Ga3NiY3Si2 [P31m], neutral missing silicon atom (VSi), 27-atom cell, from the pure elements; DFT-HSE06 (remark: doubtful: it includes the strain energy of another functional's geometry); E_f: 1.24 eV
ScCu9In2 [C2/m], neutral Cu vacancy (site 1 of 3), 36-atom cell, from the pure elements; DFT-HSE06 (remark: doubtful: it includes the strain energy of another functional's geometry); E_f: 0.28 eV
MoZrS2Te2 [P3m1], neutral missing sulfur atom (VS) (next to 3 Zr), 24-atom cell, from the pure elements; rVV10; E_f: 3.33 eV
Sn2MnBa3O9 [P-3m1], neutral manganese antisite on the tin site (MnSn), 30-atom cell, from the pure elements; SOGGA (remark: doubtful: it includes the strain energy of another functional's geometry); E_f: 0.91 eV
In2TeSe [R-3m], neutral Te-on-In antisite, 28-atom cell, from the pure elements; DFT-r2SCAN; E_f: 1.18 eV
Al3Ag2Sr [P6/mmm], neutral interstitial xenon (Xe_i), 36-atom cell, from the pure elements; DFT-HSE06 (remark: doubtful: it includes the strain energy of another functional's geometry); E_f: 5.81 eV
Ti3MoNi2 [P4/mmm], neutral Ti-on-Ni antisite, 24-atom cell, from the pure elements; MS0 (remark: doubtful: it includes the strain energy of another functional's geometry); E_f: 1.33 eV
W3Ta2C5 [P-6m2], neutral tungsten antisite on the tantalum site (WTa), 40-atom cell, from the pure elements; r2SCAN+rVV10; E_f: 0.07 eV
Sn2CdTe3 [I4/mmm], neutral missing cadmium atom (VCd), 30-atom cell, from the pure elements; DFT-PBEsol; E_f: 0.56 eV
Au3Cr [I4/mmm], neutral chromium self-interstitial (Cr_i), 32-atom cell, Cr-rich; DFT-r2SCAN (remark: doubtful); E_f: 3.58 eV
Al6AgNiTi4 [Imm2], neutral interstitial oxygen (O_i), 24-atom cell, from the pure elements; DFT-r2SCAN; E_f: -2.85 eV
Al7Ag5 [Pm], neutral missing aluminum atom (VAl) (site 1 of 5), 24-atom cell, Al-rich; r2SCAN+SOC (remark: doubtful: it includes the strain energy of another functional's geometry); E_f: 0.54 eV
Zr8CN7 [P4/mmm], neutral missing nitrogen atom (VN) (site 4 of 4), 32-atom cell, from the pure elements; rMS-RPBEl (remark: doubtful: it includes the strain energy of another functional's geometry); E_f: 2.79 eV
TiMnRh2 [P4/mmm], neutral Ti vacancy, 32-atom cell, from the pure elements; r2SCAN+rVV10 (remark: doubtful: it includes the strain energy of another functional's geometry); E_f: 3.72 eV
Cr2Mo3N5 [P-6m2], neutral missing nitrogen atom (VN) (next to 6 Cr), 40-atom cell, from the pure elements; MS-PBEl (remark: doubtful: it includes the strain energy of another functional's geometry); E_f: 0.10 eV
Ga12FeY4 [Im-3m], neutral yttrium self-interstitial (Y_i), 34-atom cell, from the pure elements; DFT-PBEsol (remark: doubtful); E_f: 2.62 eV